[HSE06-D3//r2SCAN+rVV10] Ti(OiPr)4 adsorbed on β-Si3N4(0001) with 6.0 F and 6.0 NH per nm², coverage 0.67 per nm², intact (remark: not checked against measurements): adsorption energy, defined as E(adsorbate/surface) − E(surface) − E(free adsorbate) = -1.12 eV
[r2SCAN+rVV10] Si(nPr)(OMe)3 adsorbed on W(110), with half a layer of O in threefold hollows (2×1), coverage 0.59 per nm², intact (remark: not checked against measurements): adsorption energy, defined as E(adsorbate/surface) − E(surface) − E(free adsorbate) = -1.64 eV
[r2SCAN+rVV10] PH2(tBu) adsorbed on hydroxylated α-Al2O3(0001), with 15.3 bridging OH per nm², coverage 0.73 per nm², intact (remark: not checked against measurements): adsorption energy, defined as E(adsorbate/surface) − E(surface) − E(free adsorbate) = -0.53 eV
[optB88-vdW//rev-vdW-DF2] RuO₄ on the C₂H₅-modified RuAl(100) slab (aluminum termination, initial C₂H₅ surface density 4.7 per nm²), 1.07 nm² cell (remark: the same calculation in rev-vdW-DF2 missed its lab check on clean surfaces; the layer rearranges into a higher form than its reference, and a lower one may exist): energy of adsorption (negative = exothermic) = -6.49 eV
[r2SCAN+rVV10//rev-vdW-DF2] Al(CH₃)₂Cl(ads) on Ru(0001) (remark: the same calculation in rev-vdW-DF2 missed its lab check; some starts fell apart, so it may be short-lived): energy of adsorption (negative = exothermic) = -2.35 eV, formation energy relative to Al(s), CH₄(g), HCl(g) and H₂(g) = -2.12 eV
[RPBE-D3//r2SCAN+rVV10] CoCp(CO)2 adsorbed on dried amorphous SiO2, with strained, exposed Si and 1.4 free OH per nm², coverage 0.69 per nm², intact (remark: the same calculation in r2SCAN+rVV10 missed its lab check; one small patch, and a learned potential made the glass; the surface is metastable, as it has a lower form; at best metastable, as a reacted form is lower in r2SCAN+rVV10): adsorption energy, defined as E(adsorbate/surface) − E(surface) − E(free adsorbate) = -0.77 eV
[RPBE//rev-vdW-DF2] atomic Cl adsorbed on Mo(110) precovered with 5.3 Cl per nm², 1.12 nm² cell (remark: the same calculation in rev-vdW-DF2 missed its lab check on clean surfaces; the layer rearranges into a higher form than its reference, and a lower one may exist): energy of adsorption (negative = exothermic) = -3.18 eV, E_ads − E_ads(clean surface), positive if weaker = 0.66 eV
[ωB97M-V//r2SCAN+rVV10] GeH4 adsorbed on bare AlN(10-10), coverage 1.08 per nm², intact (remark: not checked against measurements; at best metastable, as a reacted form is lower in r2SCAN+rVV10): adsorption energy, defined as E(adsorbate/surface) − E(surface) − E(free adsorbate) = -0.58 eV
[r2SCAN+rVV10] 1,3-dimethylimidazol-2-ylidene adsorbed on Si(100)-(2×1), with one H on each dimer atom, coverage 0.85 per nm², intact (remark: not checked against measurements): adsorption energy, defined as E(adsorbate/surface) − E(surface) − E(free adsorbate) = -0.42 eV
[optB88-vdW//rev-vdW-DF2] Rh(acac)(CO)2 adsorbed on Rh(111) precovered with 5.7 NH per nm², 1.57 nm² cell, acac: acetylacetonate (remark: the same calculation in rev-vdW-DF2 missed its lab check on clean surfaces): energy of adsorption (negative = exothermic) = -2.53 eV, E_ads − E_ads(clean surface), positive if weaker = 0.74 eV
[rev-vdW-DF2] SiF2I2 adsorbed on Si-terminated MnP-type RhSi(011) (axes b < a < c) (remark: this method missed its lab check): energy of adsorption (negative = exothermic) = -0.70 eV, reaction energy of formation from gaseous HF, SiH₄, HI and H₂ = -4.46 eV
[r2SCAN+rVV10//rev-vdW-DF2] HI adsorbed on Mo/N-terminated β-Mo2N(001) (remark: the same calculation in rev-vdW-DF2 missed its lab check): energy of adsorption (negative = exothermic) = -0.87 eV
[HSE06-D3//r2SCAN+rVV10] MeOH adsorbed on bare rutile TiO2(110), coverage 0.87 per nm², intact (remark: depends on the slab's thickness): adsorption energy, defined as E(adsorbate/surface) − E(surface) − E(free adsorbate) = -1.32 eV
[r2SCAN+rVV10] Pt(MeCp)Me3 adsorbed on chlorinated monoclinic HfO2(-111), with 2.3 terminal Cl and 6.9 bridging Cl per nm², coverage 0.76 per nm², intact (remark: not checked against measurements): adsorption energy, defined as E(adsorbate/surface) − E(surface) − E(free adsorbate) = -0.61 eV
[RPBE-D3//r2SCAN+rVV10] CF4 adsorbed on Si0.5Ge0.5(100), with OH on each dimer's Si and H on its Ge, on alternate sides of the row, coverage 0.82 per nm², intact (remark: not checked against measurements; one random arrangement of the alloy): adsorption energy, defined as E(adsorbate/surface) − E(surface) − E(free adsorbate) = -0.12 eV
[RPBE//rev-vdW-DF2] CH₂C(OH)CHCO(ads) on Pt(111) (remark: the same calculation in rev-vdW-DF2 missed its lab check): energy of adsorption (negative = exothermic) = -1.42 eV, formation energy w.r.t. CH₄(g) + H₂O(g) + H₂(g) = 6.09 eV
[r2SCAN+rVV10] SF₆ on the bare MgO(100) surface, coverage 0.71 per nm², intact (remark: not checked against measurements): adsorption energy, defined as E(adsorbate/surface) − E(surface) − E(free adsorbate) = -0.28 eV
[RPBE-D3//r2SCAN+rVV10] RuCp2 adsorbed on fluorinated wurtzite ZnO(10-10), with 11.9 F per nm², coverage 0.75 per nm², intact (remark: not checked against measurements; the surface is metastable, as it has a lower form; a bond of the surface opens): adsorption energy, defined as E(adsorbate/surface) − E(surface) − E(free adsorbate) = -1.22 eV
[rev-vdW-DF2] IrF₃/IrSi(011), Si-terminated, axes b < a < c (remark: this method missed its lab check; some starts fell apart, so it may be short-lived): energy of adsorption (negative = exothermic) = -5.13 eV, formation energy relative to Ir(s), HF(g) and H₂(g) = 0.42 eV
[optB88-vdW//rev-vdW-DF2] AlF₃ adsorbate on Al₃Ti(110), Al-terminated (remark: the same calculation in rev-vdW-DF2 missed its lab check): energy of adsorption (negative = exothermic) = -2.16 eV, formation energy relative to Al(s), HF(g) and H₂(g) = -6.23 eV
[r2SCAN+rVV10] Hf(NMe2)4 adsorbed on a free sheet of graphene, coverage 0.77 per nm², intact (remark: not checked against measurements): adsorption energy, defined as E(adsorbate/surface) − E(surface) − E(free adsorbate) = -0.68 eV
[optB88-vdW//rev-vdW-DF2] WOI₂ adspecies on the Si termination of tetragonal WSi₂(112) (remark: the same calculation in rev-vdW-DF2 missed its lab check; the surface itself rearranges; some starts fell apart, so it may be short-lived): energy of adsorption (negative = exothermic) = -4.64 eV, formation energy relative to W(s), HI(g), H₂O(g) and H₂(g) = -3.45 eV
[optB88-vdW//rev-vdW-DF2] cyclo[CH₂CH₂CH₂CHCH](ads) on Al₃Sc(111), Al/Sc-terminated (remark: the same calculation in rev-vdW-DF2 missed its lab check): energy of adsorption (negative = exothermic) = -0.87 eV, formation energy w.r.t. CH₄(g) + H₂(g) = 3.93 eV
[RPBE-D3//r2SCAN+rVV10] HfCl₄ adsorbate on 4H-SiC(0001̄) with a complete C–H termination layer, coverage 1.02 per nm², intact (remark: not checked against measurements): adsorption energy, defined as E(adsorbate/surface) − E(surface) − E(free adsorbate) = -0.47 eV
[rev-vdW-DF2] NMe3 adsorbed on Ir(111), with a quarter layer of O in fcc hollows (2×2), coverage 0.98 per nm², intact (remark: not checked against measurements): adsorption energy, defined as E(adsorbate/surface) − E(surface) − E(free adsorbate) = -1.40 eV
[r2SCAN+rVV10] AlCl₃ on the bare TiC(100) surface, coverage 0.82 per nm², intact (remark: this method missed its lab check; counts from the monomer, though the vapour can be largely dimers): adsorption energy, defined as E(adsorbate/surface) − E(surface) − E(free adsorbate) = -2.57 eV
[rev-vdW-DF2] CH3CH2CH2N(CH3)CH3 adsorbed on Al-terminated θ-CuAl2(001) (remark: this method missed its lab check): energy of adsorption (negative = exothermic) = -1.05 eV, formation energy w.r.t. CH₄(g) + NH₃(g) + H₂(g) = 2.79 eV
[r2SCAN+rVV10] clean c-TaN(100) substrate, distorted, after WOCl₄ adsorption, coverage 0.65 per nm², intact (remark: this method missed its lab check; partly dissociated, with a bond stretched by over 18%; distant slab atoms move, so it may depend on the cell's size; the thin slab distorts; the surface is metastable, as it has a lower form): adsorption energy, defined as E(adsorbate/surface) − E(surface) − E(free adsorbate) = -6.68 eV
[RPBE//rev-vdW-DF2] EtCpH adsorbed on Al/Co-terminated CoAl(110), EtCpH: 1-ethylcyclopentadiene (remark: the same calculation in rev-vdW-DF2 missed its lab check): energy of adsorption (negative = exothermic) = -0.30 eV, formation energy w.r.t. CH₄(g) + H₂(g) = 7.65 eV
[optB88-vdW//rev-vdW-DF2] MoO₂Cl₂* on tetragonal MoSi₂(110) (Mo/Si termination) (remark: the same calculation in rev-vdW-DF2 missed its lab check): energy of adsorption (negative = exothermic) = -3.74 eV, formation energy relative to Mo(s), HCl(g), H₂O(g) and H₂(g) = -4.58 eV
[r2SCAN+rVV10//rev-vdW-DF2] SiH₄ on the mixed silicon/titanium-terminated Ti₅Si₃ (0001) surface (remark: the same calculation in rev-vdW-DF2 missed its lab check; run without spin, with rev-vdW-DF2's change with spin added; the program warned about an electronic state): energy of adsorption (negative = exothermic) = -2.57 eV
[r2SCAN+rVV10] CHF3 adsorbed on bare bixbyite In2O3(111), coverage 0.56 per nm², intact (remark: not checked against measurements): adsorption energy, defined as E(adsorbate/surface) − E(surface) − E(free adsorbate) = -0.63 eV